Computed values

formula; system; functional; remark; core-level Ru 3d5/2 binding-energy shift (relative to Ru bonded to 10 C in gaseous RuCp2, after adding the adsorbate-free surface's work function) [eV]
Ru(0001)-(2×2) with 0.25 ML of O in hcp sites; "Ru atom (in C10H9Ru; bonded to 10 C) of the adsorbed product of the step RuCp2 → C10H9Ru* + H* (RuCp2 dissociates at a C-H bond of a ring), at a coverage of 0.99/nm²"; RPBE ΔSCF on r2SCAN+rVV10 geometries; "not checked against measurements; the product may have lower forms; less sure for a transition metal in a compound"; -0.57